Simulation summary

[r²SCAN with a full core hole] a-InGaZnO4 (cooling rate 3 K/ps), O atom (neighbours Ga at 1.82 Å (which has 4 O), Zn at 1.89 Å (3 O), In at 2.23 Å (6 O); 2.67 Å from the defect) at an O vacancy (charge 0; the missing O was bonded to 1 Ga and 2 Zn; nearest metals Zn at 1.5 Å, Ga at 1.7 Å, Zn at 1.9 Å, Zn at 3.2 Å and Zn at 3.5 Å) (remark: such values missed their lab check; a learned potential made the glass): defect-induced shift of the same atom's O K-edge onset = -0.22 eV, O K-edge XANES centroid shift (same atom, with defect minus without) = -0.05 eV
[r²SCAN with half a core hole] amorphous In-Zn oxide (In:Zn = 1:3), hydroxyl's O at interstitial H (charge +1) (remark: such values missed their lab check; a learned potential made the glass; some sites include a lasting rearrangement of the glass): chemical shift of the O K-edge NEXAFS onset from the same atom's defect-free value, mean across 15 sites = 1.91 eV, O K-edge absorption onset shift relative to the same atom without the defect, minimum over 15 sites = 1.06 eV, highest value over 15 sites of the oxygen K-edge X-ray absorption onset shift, referenced to the same atom without the defect = 2.38 eV, 1σ dispersion of the change in onset position of the oxygen K absorption edge over 15 sites = 0.35 eV, O K-edge XAS onset shift vs. the same atom without the defect (mean of the 3 sites with 1 In and 2 Zn nearest neighbors) = 2.03 eV, shift of the onset of the O K-edge absorption (relative to the same atom without the defect, mean over the 9 sites where it's bonded to 3 Zn) = 2.04 eV
[r²SCAN with half a core hole] am-Ga2O3, O atom (neighbours Ga at 1.77 Å (which has 4 O), Ga at 1.94 Å (3 O), Ga at 1.95 Å (6 O); 3.23 Å from the defect) at an O vacancy (charge 0; the missing O was bonded to 3 Ga; nearest metals Ga at 1.7 Å, Ga at 1.9 Å, Ga at 3.1 Å, Ga at 3.2 Å and Ga at 3.7 Å) (remark: such values missed their lab check; a learned potential made the glass; includes a lasting rearrangement of the glass): defect-induced shift of the same atom's O K-edge onset = -0.49 eV, O K-edge XANES centroid shift (same atom, with defect minus without) = 0.00 eV
[r²SCAN with half a core hole] amorphous InGaZnO_x (In/Ga/Zn molar ratio 1/2/1), O atom (of a hydroxyl; neighbours Ga at 1.87 Å (which has 4 O), In at 2.13 Å (5 O); H at 1.001 Å; 1.0 Å from the defect) at interstitial H (charge +1; as a hydroxyl; nearest metals In at 2.5 Å, Ga at 2.5 Å, In at 2.6 Å, Ga at 3.0 Å and Ga at 3.0 Å) (remark: such values missed their lab check; a learned potential made the glass; includes a lasting rearrangement of the glass): defect-induced shift of the same atom's O K-edge onset = 1.31 eV, O K-edge XANES centroid shift (same atom, with defect minus without) = 1.41 eV
[r²SCAN with half a core hole] amorphous In-Ga-Zn oxide (In:Ga:Zn = 3:1:1), O atom (neighbours Ga at 1.92 Å (which has 4 O), Zn at 1.99 Å (4 O), In at 2.15 Å (5 O), In at 2.48 Å (6 O); 2.55 Å from the defect) at an O vacancy (charge 0; the missing O was bonded to 2 In, 1 Ga and 1 Zn; nearest metals In at 1.4 Å, Ga at 1.7 Å, Zn at 2.5 Å, In at 2.5 Å and In at 3.7 Å) (remark: such values missed their lab check; a learned potential made the glass): defect-induced shift of the same atom's O K-edge onset = -0.16 eV, O K-edge XANES centroid shift (same atom, with defect minus without) = -0.30 eV
[LAK with a full core hole on r²SCAN geometries] non-crystalline In-Ga oxide of metal composition In:Ga = 3:1, O atom (neighbours In at 1.99 Å (which has 4 O), In at 2.05 Å (5 O), In at 2.13 Å (6 O); 2.01 Å from the defect) at an O vacancy (charge +2; the missing O was bonded to 3 In; nearest metals In at 2.2 Å, In at 2.3 Å, In at 2.3 Å, In at 3.6 Å and In at 3.6 Å) (remark: such values missed their lab check; a learned potential made the glass): defect-induced shift of the same atom's O K-edge onset = 0.07 eV, O K-edge XANES centroid shift (same atom, with defect minus without) = 0.38 eV
[r²SCAN with half a core hole] amorphous InGaZnO_x (In/Ga/Zn molar ratio 4/2/3), O atom (neighbours Zn at 2.05 Å (which has 4 O), In at 2.14 Å (5 O), In at 2.17 Å (6 O), In at 2.27 Å (5 O); 2.54 Å from the defect) at an O vacancy (charge 0; the missing O was bonded to 3 In and 1 Zn; nearest metals In at 1.7 Å, In at 2.1 Å, Zn at 2.4 Å, In at 2.7 Å and Zn at 3.1 Å) (remark: such values missed their lab check; a learned potential made the glass; it may ionize in a larger cell): defect-induced shift of the same atom's O K-edge onset = -0.29 eV, O K-edge XANES centroid shift (same atom, with defect minus without) = -0.01 eV
[r²SCAN with a full core hole] amorphous InGaZnO_x (In/Ga/Zn molar ratio 2/1/2), O atom (of a hydroxyl; neighbours Zn at 1.92 Å (which has 4 O), In at 2.18 Å (5 O); H at 0.990 Å; 0.99 Å from the defect) at interstitial H (charge +1; as a hydroxyl; nearest metals Zn at 2.4 Å, In at 2.5 Å, Ga at 2.5 Å, Ga at 2.5 Å and Zn at 2.6 Å) (remark: such values missed their lab check; a learned potential made the glass): defect-induced shift of the same atom's O K-edge onset = 1.31 eV, O K-edge XANES centroid shift (same atom, with defect minus without) = 0.58 eV
[LAK with a full core hole on r²SCAN geometries] non-crystalline In-Ga oxide of metal composition In:Ga = 1:1, O atom (neighbours Ga at 1.84 Å (which has 4 O), Ga at 1.88 Å (5 O), In at 2.24 Å (5 O); 3.86 Å from the defect) at an O vacancy (charge +2; the missing O was bonded to 2 In and 1 Ga; nearest metals In at 2.1 Å, In at 2.7 Å, Ga at 3.0 Å, Ga at 3.1 Å and Ga at 3.2 Å) (remark: such values missed their lab check; a learned potential made the glass; includes a lasting rearrangement of the glass): defect-induced shift of the same atom's O K-edge onset = 0.08 eV, O K-edge XANES centroid shift (same atom, with defect minus without) = 0.31 eV
[r²SCAN with a full core hole] amorphous InGaZnO_x (In/Ga/Zn molar ratio 1/3/6), O atom (neighbours Zn at 1.91 Å (which has 3 O), Ga at 1.93 Å (4 O), Zn at 1.99 Å (4 O), Zn at 2.17 Å (4 O); 2.67 Å from the defect) at an O vacancy (charge 0; the missing O was bonded to 1 Ga and 3 Zn; nearest metals Zn at 1.5 Å, Ga at 1.5 Å, Zn at 2.0 Å, Zn at 2.3 Å and Zn at 3.4 Å) (remark: such values missed their lab check; a learned potential made the glass): defect-induced shift of the same atom's O K-edge onset = -0.23 eV, O K-edge XANES centroid shift (same atom, with defect minus without) = -0.11 eV